Computed values

When GaAlPSb [P-4m2] is calculated with WC, the electron effective mass is 0.09 m_0.
We ran SevenNet-0+D3(BJ) (machine-learned potential) on CdMnS2 [R3m] (remark: not the ground state; without LO-TO splitting) and found that its highest Γ-point phonon frequency is 289 cm-1.
We ran r²SCAN on monoclinic Sn4CuPd2Ni [C2/m, monoclinic] and found that its ⟨d_NN⟩ (Pd site, 8-fold coordination) is 2.718 angstrom.
We ran PBEsol on cubic MgMnNb6 [Pm-3, cubic] (remark: doubtful) and found that its density of states within about 0.2 eV of the Fermi energy is 0.740 states/eV per atom.
When rhombohedral CoScF6 [R-3, rhombohedral] is calculated with PET-OMat-S (machine-learned potential), the elastic stiffness constant C44 is 45.36 GPa, the Voigt-Reuss-Hill Poisson ratio ν_VRH is 0.057, the longitudinal sound velocity v_l (polycrystalline) is 4.480 km/s, the polycrystalline transverse sound velocity is 3.070 km/s and the Debye temperature from elastic constants is 419.6 K.
When PtNi15 [P-6m2] is calculated with r²SCAN, the volume per atom is 11 Å³ per atom.
When rhombohedral Zn4Cd3S3Se4 [R3m, rhombohedral] is calculated with optPBE-vdW (remark: doubtful), the density of states within about 0.4 eV of the Fermi energy is 0.283 states/eV per atom.
When rhombohedral VMn3Ag3Se8 [R-3m, rhombohedral] is calculated with r²SCAN, the volume per atom is 21 Å³ per atom.